Simulation summary

With PBEsol + Landauer transport, we obtain for Si at the Σ3 (112)[1-10] coherent twin boundary in bcc W (taking the place of tungsten atoms, 8.13 solute atoms per square nanometre) (remark: the same calculation in r2SCAN missed its lab check on pure metals' clean boundaries; the solute changed the boundary's structure; may not be converged) an increase in resistance-area product over the clean boundary of 0.918 fΩ m², a Sharvin-corrected specific resistance of 1.88 fΩ m², an average reflection probability R of 63.4 % and an area-normalized Landauer conductance of 0.3371 ×10¹⁵ S/m².
With LC-ωPBE, we obtain for the •C≡Si3 defect near the interface of SiO2 on polar-face 4H-SiC in model 2 (0.8 Å into the 4H-SiC from interface 2, the C face, (000-1), of 4H-SiC against SiO2, total charge 0, reaction: C• + H2 → C-H + H) (remark: one path at one site in one model; the same calculation in HSE06 missed its lab check) a reverse energy barrier of 0.41 eV.
Calculations on an O atom (bonded to 3 Ga; 2.79 Å from the defect) at an O vacancy holding one H (charge +1; as H on metal; the missing O was bonded to 3 Ga; nearest metals Ga at 1.9 Å, Ga at 2.1 Å, Ga at 2.4 Å, Ga at 3.4 Å and Ga at 3.6 Å) in In-Ga-O in the amorphous phase (In:Ga at. ratio 1:5) with HSE06 on r2SCAN geometries (remark: such values missed their lab check; a learned potential made the glass; includes a lasting rearrangement of the glass) yield a ¹⁷O C_Q of 5.68 MHz.
Calculations on the removal of one surface atom as SiCl4(g) on initially bare Si0.5Ge0.5(100), with buckled dimers (p(2×2)), after adsorbing 8.2 Cl per nm² (1.23 nm² cell) with HSE06//r2SCAN+rVV10 (remark: not checked against measurements; a rebuilt layer, which a real surface needn't reach; an upper bound; one random arrangement of the alloy) yield an energy cost of removal at the easiest site found, with any ligands abstracted from the surface of 1.96 eV.